At the EAM (force field) level, Ta6W (#148) shows a softest optical mode frequency at q = 0 (negative if unstable) of 79.79 cm^-1. According to SevenNet-l3i5 (machine-learned potential), Si4Ge3Sn (#25) (+4.5% biaxial strain in the (010) plane) has a softest optical mode frequency at q = 0 (negative if unstable) of 76.84 cm^-1. At the PET-OMat-S (machine-learned potential) level, W4RuRhAl6 (#164) shows a softest optical mode frequency at q = 0 (negative if unstable) of 100.4 cm^-1. According to HSE06, Sc2SnSb (#63) has a softest optical mode frequency at q = 0 (negative if unstable) of 40.91 cm^-1.